DFT results

We ran r²SCAN on HSE06 geometries on the complex formed by B at the Al position and Si at the Al position in aluminium nitride (charge 0, spin 1/2, about C1 symmetry, nucleus: Al with 4 N at 1.88 to 1.94 Å and 1 B at 2.46 Å, 2.46 Å from the atom with the most spin) and found that its ²⁷Al quadrupolar coupling constant is -2.04 MHz and its atomic spin population (Voronoi partitioning) is 0.068 electrons.